Formula	Space group	System	Functional	Remark	Result
MoO₃ (molybdenum trioxide)	-	two-dimensional structure, biaxial in-plane strain ε = +0.75%	GLLB-SC	-	calculated electronic band gap 3.41 eV
Si3GeO8	Pmmm	-	PBE	-	heat of formation -2.34 eV/atom
InAl₃P₂As₂	Pmm2, #25	-	PBEsol	-	volume per atom 22.8 Å3/atom
L12 FePd₃	-	-	PBE	-	volume per atom 14.7 Å3/atom
MgSnS₂	P4/nmm, #129	external pressure of 6 GPa	LDA	-	calculated Eg^dir 0.856 eV
RuPd3Si8	C2/m	at 4.5 GPa	revTPSS	-	calculated electronic band gap 0.00 eV
Cd₃Hg₃SeTe₅	Cm, #8	uniaxial [100] strain of +1%	PET-MAD-S 1.6+D3(BJ) (machine-learned potential)	-	volume per atom 33.8 Å3/atom
MoPtMn₂	F4̄3m, #216	-	PBEsol	-	heat of formation 0.15 eV/atom
Sb	R-3m	-	r2SCAN+D3(BJ)	doubtful: it includes the strain energy of another functional's geometry	relative total energy (R3̄m phase taken as zero) -11.10 meV per atom
Mn2Sb2O5	P-3m1	at 3 GPa	rev-vdW-DF2	-	unit-cell parameter a 3.326 angstrom; lattice parameter c 12.32 angstrom; theoretical density 6.095 g/cc; nearest-neighbor distance averaged over all atoms 2.200 angstrom; min. Sb–1NN distance 2.179 angstrom; largest Sb–ligand distance in the first coordination shell 2.179 angstrom
In₄GaAlN₆	P3m1, #156	-	GFN1-xTB (tight binding)	without LO-TO splitting	ω_max(Γ) 511 cm-1
Na₁₆Eu₆C	Im3̄m, #229	-	PBE+U	-	unit-cell parameter a 12.03 angstrom